amorphous gallium zinc oxide with an atomic Ga:Zn ratio of 1:1, O atom (bonded to 3 Ga; 1.87 Å from the defect) at interstitial H (charge -1; as a hydroxyl; nearest metals Zn at 2.2 Å, Zn at 2.5 Å, Ga at 2.7 Å, Ga at 2.8 Å and Ga at 3.0 Å); r²SCAN (remark: such values missed their lab check; a learned potential made the glass; metals trap two of the electrons; the sign means little, as η is near 1); quadrupole coupling C_Q of ¹⁷O -4.56 MHz; field-gradient asymmetry η 0.99
amorphous In-Ga-Zn-O (In:Ga:Zn = 2:1:2), O atom (bonded to 2 In, 1 Ga and 1 Zn at 1.93 to 2.20 Å), pristine, quenched model 7; r²SCAN (remark: such values missed their lab check; a learned potential made the glass); quadrupole coupling C_Q of ¹⁷O -3.37 MHz; field-gradient asymmetry η 0.39
amorphous In-Ga-Zn-O (In:Ga:Zn = 1:3:2), O atom (bonded to 2 In and 2 Ga; 2.93 Å from the defect) at interstitial H (charge +1; as a hydroxyl; nearest metals Ga at 2.5 Å, Ga at 2.5 Å, Ga at 3.3 Å, Zn at 3.4 Å and Ga at 3.5 Å); r²SCAN (remark: such values missed their lab check; a learned potential made the glass); quadrupole coupling C_Q of ¹⁷O 0.91 MHz; field-gradient asymmetry η 0.63
amorphous indium gallium oxide with an atomic In:Ga ratio of 1:5, O atom (bonded to 3 Ga; 2.68 Å from the defect) at an O vacancy (charge +2; the missing O was bonded to 4 Ga; nearest metals Ga at 2.2 Å, Ga at 2.3 Å, Ga at 3.1 Å, Ga at 3.1 Å and Ga at 3.1 Å); LAK on r2SCAN geometries (remark: such values missed their lab check; a learned potential made the glass; includes a lasting rearrangement of the glass); quadrupole coupling C_Q of ¹⁷O 5.33 MHz
amorphous indium gallium oxide with an atomic In:Ga ratio of 3:1, O atom (neighbours Ga at 1.86 Å (which has 3 O), In at 2.13 Å (5 O), In at 2.21 Å (5 O); 1.88 Å from the defect) at an O vacancy with one H 3.6 Å away (charge -1; as H on metal; the missing O was bonded to 3 In and 1 Ga; the metals nearest to the vacant site are Ga at 1.3 Å, In at 1.7 Å, In at 2.6 Å, In at 2.6 Å and In at 3.7 Å); r²SCAN (remark: such values missed their lab check; a learned potential made the glass; metals trap two of the electrons, and in HSE06 such forms are almost never as stable as charge +1; the sign means little, as η is near 1); quadrupole coupling C_Q of ¹⁷O 4.01 MHz; field-gradient asymmetry η 0.94
amorphous In-Ga-Zn-O (In:Ga:Zn = 1:4:1), O atom (bonded to 1 In and 2 Ga at 1.85 to 2.19 Å), pristine, quenched model 6; r²SCAN (remark: such values missed their lab check; a learned potential made the glass); quadrupole coupling C_Q of ¹⁷O 5.03 MHz; field-gradient asymmetry η 0.50
amorphous indium zinc oxide with an atomic In:Zn ratio of 2:1, O atom (bonded to 2 In and 2 Zn; 1.83 Å from the defect) at interstitial H (charge +1; as a hydroxyl; nearest metals In at 2.6 Å, In at 2.6 Å, In at 2.7 Å, Zn at 2.8 Å and Zn at 2.9 Å); HSE06 on r2SCAN geometries (remark: such values missed their lab check; a learned potential made the glass); quadrupole coupling C_Q of ¹⁷O -1.85 MHz
amorphous In-Ga-Zn-O (In:Ga:Zn = 10:1:1), O atom (bonded to 3 In and 1 Zn; 2.89 Å from the defect) at interstitial H (charge -1; as a hydroxyl; nearest metals In at 2.5 Å, In at 2.6 Å, In at 2.7 Å, In at 2.7 Å and In at 3.0 Å); HSE06 on r2SCAN geometries (remark: such values missed their lab check; a learned potential made the glass; it may ionize in a larger cell; metals trap two of the electrons, and in HSE06 such forms are almost never as stable as charge +1; includes a lasting rearrangement of the glass); quadrupole coupling C_Q of ¹⁷O 3.53 MHz
amorphous indium zinc oxide with an atomic In:Zn ratio of 1:2, O atom (bonded to 3 Zn; 2.81 Å from the defect) at an O vacancy with two H 4.1 and 4.2 Å away (charge 0; as two H on metals; the missing O was bonded to 4 In; the metals nearest to the vacant site are In at 2.3 Å, In at 2.6 Å, In at 2.6 Å, In at 2.8 Å and Zn at 3.0 Å); LAK on r2SCAN geometries (remark: such values missed their lab check; a learned potential made the glass); quadrupole coupling C_Q of ¹⁷O 3.42 MHz
amorphous Ga2O3, O atom (bonded to 3 Ga; 3.68 Å from the defect) at interstitial H (charge +1; as a hydroxyl; nearest metals Ga at 2.3 Å, Ga at 2.4 Å, Ga at 2.4 Å, Ga at 2.5 Å and Ga at 2.9 Å); r²SCAN (remark: such values missed their lab check; a learned potential made the glass); quadrupole coupling C_Q of ¹⁷O 5.20 MHz; field-gradient asymmetry η 0.61
amorphous In-Ga-Zn oxide (In:Ga:Zn = 3:1:1), O atom (bonded to 4 In at 2.23 to 2.30 Å), defect-free, quenched sample 7; HSE06 on r2SCAN geometries (remark: such values missed their lab check; a learned potential made the glass); quadrupole coupling C_Q of ¹⁷O 2.73 MHz
amorphous indium gallium oxide with an atomic In:Ga ratio of 2:1, O atom (bonded to 1 In and 2 Ga at 1.86 to 2.10 Å), pristine, quenched model 7; HSE06 on r2SCAN geometries (remark: such values missed their lab check; a learned potential made the glass); quadrupole coupling C_Q of ¹⁷O 4.54 MHz
amorphous Ga-Zn oxide (Ga:Zn = 1:5), O atom (neighbours Zn at 1.91 Å (which has 4 O), Zn at 1.92 Å (4 O), Zn at 1.92 Å (4 O), Zn at 2.41 Å (4 O); 2.79 Å from the defect) at interstitial H (charge -1; as H on metal; nearest metals Zn at 1.6 Å, Zn at 1.6 Å, Zn at 2.8 Å, Zn at 2.9 Å and Zn at 3.2 Å); LAK on r2SCAN geometries (remark: such values missed their lab check; a learned potential made the glass; usually not the lowest form at this charge; includes a lasting rearrangement of the glass); quadrupole coupling C_Q of ¹⁷O 2.09 MHz; field-gradient asymmetry η 0.47
a-InGaZnO4 obtained at a quenching rate of 3 K ps⁻¹, O atom (bonded to 1 In, 1 Ga and 2 Zn; 3.11 Å from the defect) at an O vacancy (charge +2; the missing O was bonded to 1 In, 1 Ga and 1 Zn; nearest metals In at 2.1 Å, Ga at 2.4 Å, Zn at 2.7 Å, Ga at 3.6 Å and Ga at 3.7 Å); LAK on r2SCAN geometries (remark: such values missed their lab check; a learned potential made the glass; includes a lasting rearrangement of the glass); quadrupole coupling C_Q of ¹⁷O -2.40 MHz
amorphous In-Ga-Zn-O (In:Ga:Zn = 1:2:1), O atom (bonded to 1 In, 1 Ga and 1 Zn; 1.65 Å from the defect) at interstitial H (charge +1; as a hydroxyl; nearest metals Ga at 2.4 Å, Ga at 2.4 Å, Zn at 2.6 Å, Zn at 2.7 Å and In at 2.8 Å); r²SCAN (remark: such values missed their lab check; a learned potential made the glass); quadrupole coupling C_Q of ¹⁷O 3.56 MHz; field-gradient asymmetry η 0.17
amorphous gallium zinc oxide with an atomic Ga:Zn ratio of 5:1, O atom (bonded to 3 Ga at 1.85 to 2.04 Å), pristine, quenched model 7; HSE06 on r2SCAN geometries (remark: such values missed their lab check; a learned potential made the glass); quadrupole coupling C_Q of ¹⁷O 6.48 MHz